{"compound": "ilmenite-type lithium metaarsenate", "method": "r2SCAN meta-GGA", "shear modulus μ [GPa]": 53, "Young modulus [GPa]": 137}
{"compound": "triclinic Mn2Al13", "space_group": "P-1, triclinic", "method": "r2SCAN meta-GGA", "shear modulus μ [GPa]": 44, "Young modulus [GPa]": 112}
{"compound": "orthorhombic BaAl4S7", "space_group": "Pmn2_1, orthorhombic", "method": "r2SCAN meta-GGA", "shear modulus μ [GPa]": 21, "Young modulus [GPa]": 52}
{"compound": "tetragonal potassium tetraperoxochromate(V)", "space_group": "I-42m, tetragonal", "method": "r2SCAN meta-GGA", "shear modulus μ [GPa]": 21, "Young modulus [GPa]": 53}
{"compound": "orthorhombic lanthanum dysprosium oxide", "space_group": "Pnma, orthorhombic", "method": "r2SCAN meta-GGA", "shear modulus μ [GPa]": 67, "Young modulus [GPa]": 174}
{"compound": "monoclinic Ba3B6O11F2", "space_group": "P2_1, monoclinic", "method": "r2SCAN+rVV10", "shear modulus μ [GPa]": 48, "Young modulus [GPa]": 123}
{"compound": "NaSbTe2", "space_group": "R-3m", "method": "r2SCAN meta-GGA", "shear modulus μ [GPa]": 19, "Young modulus [GPa]": 47}
{"compound": "tetragonal LaZn2Al2", "space_group": "I4/mmm, tetragonal", "method": "r2SCAN meta-GGA", "shear modulus μ [GPa]": 55, "Young modulus [GPa]": 135}
{"compound": "Ni16MnSn15O48", "space_group": "R3", "method": "r2SCAN+U", "shear modulus μ [GPa]": 83, "Young modulus [GPa]": 217}
{"compound": "orthorhombic ScCoGa4", "space_group": "Cmcm, orthorhombic", "method": "r2SCAN meta-GGA", "shear modulus μ [GPa]": 47, "Young modulus [GPa]": 124}
{"compound": "tetragonal TiGeO4", "space_group": "P-42_1m, tetragonal", "method": "r2SCAN+rVV10", "shear modulus μ [GPa]": 131, "Young modulus [GPa]": 335}
{"compound": "tetragonal Pb7GaTi8O24", "space_group": "P4mm, tetragonal", "method": "r2SCAN meta-GGA", "shear modulus μ [GPa]": 43, "Young modulus [GPa]": 108}
{"compound": "PbZnO3", "space_group": "R-3", "method": "r2SCAN+rVV10", "shear modulus μ [GPa]": 47, "Young modulus [GPa]": 129}
{"compound": "monoclinic Pd6AuZn", "space_group": "C2/m, monoclinic", "method": "r2SCAN meta-GGA", "shear modulus μ [GPa]": 45, "Young modulus [GPa]": 124}
{"compound": "LiCaSi2", "space_group": "Pnma", "method": "r2SCAN meta-GGA", "shear modulus μ [GPa]": 39, "Young modulus [GPa]": 92}
{"compound": "monoclinic Ni3RuSi4", "space_group": "Pm, monoclinic", "method": "r2SCAN meta-GGA", "shear modulus μ [GPa]": 108, "Young modulus [GPa]": 275}
{"compound": "Sc6As5Te", "space_group": "C2/m", "method": "r2SCAN+rVV10", "shear modulus μ [GPa]": 61, "Young modulus [GPa]": 150}
{"compound": "tetragonal Rh2HfAl", "space_group": "I4/mmm, tetragonal", "method": "r2SCAN meta-GGA", "shear modulus μ [GPa]": 85, "Young modulus [GPa]": 224}
{"compound": "tetragonal NaMg4V3O12", "space_group": "I-42d, tetragonal", "method": "r2SCAN+U", "shear modulus μ [GPa]": 58, "Young modulus [GPa]": 149}
{"compound": "Sc2(CN2)3", "space_group": "R-3c", "method": "r2SCAN meta-GGA", "shear modulus μ [GPa]": 32, "Young modulus [GPa]": 85}
{"compound": "Ni2In-type MnNiGe", "method": "r2SCAN meta-GGA", "shear modulus μ [GPa]": 67, "Young modulus [GPa]": 173}
{"compound": "orthorhombic Ga8GeO14", "space_group": "Pmc2_1, orthorhombic", "method": "r2SCAN meta-GGA", "shear modulus μ [GPa]": 54, "Young modulus [GPa]": 139}
{"compound": "HfGeS", "space_group": "P4/nmm", "method": "r2SCAN+rVV10", "shear modulus μ [GPa]": 91, "Young modulus [GPa]": 224}
{"compound": "orthorhombic ZrRuH3", "space_group": "Cmcm, orthorhombic", "method": "r2SCAN+rVV10", "shear modulus μ [GPa]": 72, "Young modulus [GPa]": 188}
{"compound": "Hf8GeSi7", "space_group": "P-1", "method": "r2SCAN meta-GGA", "shear modulus μ [GPa]": 99, "Young modulus [GPa]": 245}
{"compound": "monoclinic SbTe5", "space_group": "P2/m, monoclinic", "method": "r2SCAN+rVV10", "shear modulus μ [GPa]": 9, "Young modulus [GPa]": 24}
{"compound": "tetragonal NbSiO4", "space_group": "I4_1/a, tetragonal", "method": "r2SCAN meta-GGA", "shear modulus μ [GPa]": 125, "Young modulus [GPa]": 326}
{"compound": "trigonal Hf3TaAl2C2", "space_group": "P3m1, trigonal", "method": "r2SCAN meta-GGA", "shear modulus μ [GPa]": 119, "Young modulus [GPa]": 286}
{"compound": "tetragonal Ba2Pt4As2P", "space_group": "I-4m2, tetragonal", "method": "r2SCAN meta-GGA", "shear modulus μ [GPa]": 32, "Young modulus [GPa]": 87}
{"compound": "La4ZnSe3", "space_group": "I4/mmm", "method": "r2SCAN+rVV10", "shear modulus μ [GPa]": 35, "Young modulus [GPa]": 90}
{"compound": "cubic Hf2TcCo", "space_group": "Fm-3m, cubic", "method": "r2SCAN meta-GGA", "shear modulus μ [GPa]": 90, "Young modulus [GPa]": 231}
{"compound": "monoclinic BaRu3O9", "space_group": "P2_1/m, monoclinic", "method": "r2SCAN meta-GGA", "shear modulus μ [GPa]": 74, "Young modulus [GPa]": 183}